DFT results

* rhombohedral Cr2S3 (space group R-3): r2SCAN meta-GGA V/N 17 A^3/atom
* Li3BaYMg2Sb4 (space group P3m1), temperature: 300: derived from AMSET without the carriers' screening of phonons (r2SCAN's bands fitted to HSE06's, with spin-orbit coupling), and from the phonons' Boltzmann equation (r2SCAN) n-type zT_max at 600 K with κ_lat extrapolated from 300 K 0.67
* Ge3Te2S6 (space group Cccm): r2SCAN+rVV10, from the optical spectrum plasma frequency of the conduction electrons 3.75 eV
* RaTaNbSe4 (space group Pbcm): r2SCAN meta-GGA LTC in the direction of easiest heat flow at room temperature from the phonon Boltzmann equation at the r2SCAN level 3.86 W/(m·K)